Calculated properties

BiInAu₃ [P2/m, No. 10], -3% (001) biaxial strain by PBEsol (remark: doubtful: the k-mesh, or the interpolation on it, may be too coarse) → average DOS within approximately ±0.2 eV of the Fermi level 0.334 states/eV per atom
CaSbCl [Fmmm, No. 69], in the CaSbBr lattice by LDA → average DOS within approximately ±0.2 eV of the Fermi level 0.168 states/eV per atom
NiTiSi₄ [Amm2, No. 38], under an applied pressure of 7.5 GPa by PBEsol (remark: doubtful: the average over energy may be far from the value at the Fermi level itself, and can even change the other way) → average DOS within approximately ±0.2 eV of the Fermi level 0.563 states/eV per atom
TiSi [Cmmm, No. 65], +4.5% (010) biaxial strain by PBEsol → average DOS within approximately ±0.2 eV of the Fermi level 0.491 states/eV per atom, strain energy Es 22.00 meV per atom, average of the two in-plane principal stresses (tension taken as positive) 3.909 GPa